DFT results

Formula, Space group, Functional, Result
BaYSnP₃, Cmcm, r2SCAN+rVV10, crystal density 4.53 g/cc; ΔE vs. competing phases 102 meV per atom; crystal binding energy relative to isolated atoms 4.49 eV atom⁻¹
La₅Ta₂O₁₂, C2/m, r2SCAN, crystal density 6.98 g/cc; ΔE vs. competing phases 38 meV per atom; crystal binding energy relative to isolated atoms 7.23 eV atom⁻¹
Ni₂₇Os₂O₃₀, P1̄, r2SCAN+U, crystal density 7.31 g/cc; ΔE vs. competing phases 89 meV per atom
TaNi5Be2, P4/nmm, r2SCAN, crystal density 9.88 g/cc; ΔE vs. competing phases 2 meV per atom; crystal binding energy relative to isolated atoms 5.25 eV atom⁻¹; DOS at the Fermi level 0.20 per eV per atom
BaNb6O7, Cmmm, r2SCAN, crystal density 7.28 g/cc; crystal binding energy relative to isolated atoms 6.70 eV atom⁻¹; DOS at the Fermi level 0.248 per eV per atom
Hf₆Ge₇Se₇, C2/m, r2SCAN+rVV10, crystal density 9.37 g/cc; ΔE vs. competing phases 65 meV per atom; crystal binding energy relative to isolated atoms 5.35 eV atom⁻¹; DOS at the Fermi level 0.12 per eV per atom
SrRuH₈, I4̄m2, r2SCAN, crystal density 3.55 g/cc; crystal binding energy relative to isolated atoms 2.97 eV atom⁻¹
Li₂HfN₂, P3̄m1, r2SCAN, crystal density 7.41 g/cc; crystal binding energy relative to isolated atoms 5.18 eV atom⁻¹